With HSE06+D3(BJ), we obtain for a sheet of VTeSe4 [P-1] (1 layer) (remark: doubtful: this k-mesh is coarse for a metal) an ionization energy of 5.26 eV.
Calculations on Zr2CoNi2PdGe3 [Amm2] with DFT (r2SCAN) yield a ΔE_f of -0.57 eV atom⁻¹.